Calculated properties

CO adsorbed on AlN(10-10), with one OH on each top Al and one H on each top N, coverage 1.08 per nm², intact | r2SCAN+rVV10 (remark: the surface is metastable, as it has a lower form) | deformation energy of the surface 0.01 eV | adsorbate preparation energy 0.00 eV | interaction energy (E$_{int}$) of the distorted fragments, adsorbate and surface -0.21 eV | nonlocal dispersion component of E$_{ads}$ -0.11 eV | zero-point vibrational energy difference upon adsorption 0.02 eV | top harmonic vibrational wavenumber of the adsorbate 2191 1/cm
bare rutile SnO2(110), ordered monolayer of the phosphonic acid C11H25O3P (R-PO(OH)2 → RPO3H* + H*, R = undecyl, H* on a surface anion), 4.66 molecules per nm², 2 per cell | rev-vdW-DF2 (remark: sensitive to the slab's thickness; not every molecule is bonded to the surface; a proton has passed between the heads, so the equation gives their average form) | number of tail bonds in the gauche conformation 0 per cell | average number of molecule–surface bonds 1 per molecule | mean molecule–substrate oxygen–tin bond distance 2.08 Å
HfZrO$_{4}$ (hafnium zirconium oxide) [Pc], strontium–strontium complex (SrHf–SrHf), polar orthorhombic phase, Hf and Zr in alternate (001) planes, charge -1, spin 1/2, about C1 symmetry, nucleus: Sr with 8 O at 2.22 to 2.70 Å, part of the defect, 2.28 Å from the atom with the most spin | HSE06 (remark: this charge is never the stable one; the isotropic part lacks core polarization) | ⁸⁷Sr Fermi contact constant a -22.1 MHz | axial part (A∥ − A$_{iso}$)/2 of the ⁸⁷Sr hyperfine interaction -8.06 MHz
ZnO (hexagonal, P63mc) with 6.25% Tl occupancy on the Zn site (2.6×10²¹ cm⁻³), neutral dopant in a 3m configuration, repeated periodically, cell clamped at the dopant-free r2SCAN lattice | r²SCAN (remark: not checked against measurements) | average bond length around Tl 2.208 Å | shortest bond length around Tl 2.194 Å | longest first-neighbour distance around the thallium atom 2.249 Å | off-site displacement of the thallium atom 0.10 Å | mean radius R$_{1}$ of the replaced atom's first coordination shell in the dopant-free host 1.973 Å